Calculations on cubic NbN in No. 225 ((001)[100] shear loading, all other σ$_{ij}$ = 0) with GGA-PBEsol (remark: not checked against measurements; in r2SCAN the structure is unstable, or nearly so, even before it's strained; earlier instabilities weren't tested) yield a γ$_{eng}$ at τ$_{peak}$ of 11.4 %. With r²SCAN, we obtain for cubic CoAl in No. 221 ((112)[$\bar{1}$$\bar{1}$1] shear loading, all other σ$_{ij}$ = 0) (remark: not checked against measurements) a γ$_{eng}$ at τ$_{peak}$ of 28 %. Calculations on PtAl2 in Fm-3m (fluorite-type structure, in shear on (111) along [-1-12], other stresses relaxed) with RPBE (remark: not checked against measurements; in r2SCAN an instability sets in before the peak) yield a γ$_{eng}$ at τ$_{peak}$ of 12.1 %. Calculations on MgAl2O4 in Fd-3m (spinel structure, in shear on (111) along [11-2], other stresses relaxed) with GGA-PBEsol (remark: not checked against measurements; in r2SCAN an instability sets in before the peak) yield a γ$_{eng}$ at τ$_{peak}$ of 49 %. Calculations on trigonal SnS$_2$ in No. 164 (1T polytype, shear on the (0001) plane along [2$\bar{1}$$\bar{1}$0], all other stress components relaxed) with rev-vdW-DF2 (remark: not checked against measurements; the indices depend on the axes' setting, which may be turned 180° about c from the usual one) yield a γ$_{eng}$ at τ$_{peak}$ of 8.8 %.